First-principles data

1. monoclinic ZrInSbO6 (P21): r2SCAN+rVV10 density 6.50 g/cm³, energy above competing phases 22 meV/atom, cohesive energy 5.61 eV/atom
2. LiNbO3-type magnesium titanate: derived from r2SCAN and from AFQMC on cohesion (with the RPA's size correction) cohesive energy per volume by AFQMC 0.597 eV/Å³
3. PtInS4 (P2/m): r2SCAN+rVV10 density 5.95 g/cm³, energy above competing phases 146 meV/atom, cohesive energy 3.91 eV/atom
4. rhombohedral W3B (R-3c): r2SCAN magnetic moment 0.00 μB per atom
5. orthorhombic Zn3Ti2Si (Cmmm): r2SCAN volume 14.6 Å³ per atom
6. CoNb2N3 (P-62m): r2SCAN bulk modulus 278 GPa
7. monoclinic Ta2Hf2Pd7Se12 (C2/m), spin polarization neglected: r2SCAN+rVV10 density 8.24 g/cm³, cohesive energy 4.76 eV/atom, states at Fermi level 0.306 per eV per atom
8. triclinic IrSi2O6 (P-1): r2SCAN+rVV10 bulk modulus 79 GPa